With DFT (r2SCAN), we obtain for Ga5Si (space group Cmce) a density of 5.41 g/cm³, an energy above competing phases of 50 meV/atom, a cohesive energy of 3.09 eV/atom and a states at Fermi level of 0.15 per eV per atom.

With DFT (r2SCAN), we obtain for Y2Co3Al (space group R-3m, rhombohedral) a density of 6.28 g/cm³, an energy above competing phases of 49 meV/atom, a cohesive energy of 4.55 eV/atom and a states at Fermi level of 0.66 per eV per atom.

With r2SCAN+rVV10, we obtain for CuMgAlTe3 (space group P2221) a calculated least direct gap of 1.72 eV.

With DFT (r2SCAN), we obtain for the (010) surface of Na2Mg3Pb2 (space group Ibam, orthorhombic) a surface energy of 0.43 J/m².

Calculations on Sr2IrO5 (space group P21/c) with hybrid DFT (HSE06) yield a calculated band gap of 2.04 eV.

Calculations on Al2RuO6 (space group Pbcn, orthorhombic) with DFT (r2SCAN) (remark: the magnetic order is undecided) yield a largest atomic moment of 1.03 μB, a magnetisation of 0.00 T, a size of the spin polarisation at Fermi level of 0.00 % and a lead of parallel spins over the best other order of -3 meV per magnetic atom.

With r2SCAN+rVV10, we obtain for Mo2PN4 (space group R-3m, rhombohedral) a density of 6.74 g/cm³, a cohesive energy of 5.60 eV/atom and a states at Fermi level of 0.295 per eV per atom.

Calculations on Na2NbSe3 (space group P-31m, trigonal) (bands: r2scan, kelvin: 600) with r2SCAN+DMFT on the frontier bands at 600 K, paramagnetic yield a paramagnet's gap by DMFT on the frontier bands of 0.0 eV and a paramagnet's lasting local moment along one axis by DMFT on the frontier bands of 0.7 μB.

Calculations on CsFe4S8 (space group P1, triclinic) with DFT (r2SCAN) yield a formation energy of -0.49 eV per atom.

Calculations on W4MnSi2 (space group P2_1/m, monoclinic) with DFT (r2SCAN) yield a net magnetic moment of 0.00 μB per atom.

Calculations on SrMg4O5 (space group Pmmn, orthorhombic) (spin-restricted) with DFT (r2SCAN) yield a density of 4.05 g/cm³ and a cohesive energy of 5.18 eV/atom.

Calculations on HfWRu (space group Pmma, orthorhombic) with DFT (r2SCAN) yield a net magnetic moment of 0.00 μB per atom.

Calculations on LiCaP (space group P6_3/mmc, hexagonal) with r2SCAN, harmonic yield a lowest optical phonon at Γ (negative if imaginary) by r2SCAN of 109 cm⁻¹, a highest phonon at Γ without the LO shift by r2SCAN of 465 cm⁻¹, a lowest phonon among the waves that double the cell (negative if imaginary) by r2SCAN of -63 cm⁻¹, a most imaginary phonon (negative, or 0 if there is none) by r2SCAN of -63 cm⁻¹ and a top of the phonon spectrum by r2SCAN of 497 cm⁻¹.

With r2SCAN+rVV10, we obtain for NaCuTe (space group Pnma) a net magnetic moment of 0.00 μB per atom.

Calculations on CoNi8 (space group I4/mmm, tetragonal) with DFT (r2SCAN) yield a net magnetic moment of 0.87 μB per atom.

Calculations on TiGe3N5 (space group R3m) with DFT (r2SCAN) yield a volume of 11.0 Å³ per atom.